DFT results

Within HSE06, the (100) surface plane of Ti₅MoCu₂ [I4/mmm] (film 8.9 angstroms in thickness) is found to have a work function of 4.2 eV.
Within OFR2, a neutral vacant Li site (site 2 of 2) in Li₂CuAs [P3̄m1] (32-atom host supercell) is found to have a density of states within about 0.4 eV of the Fermi level of 0.097 states/eV per atom.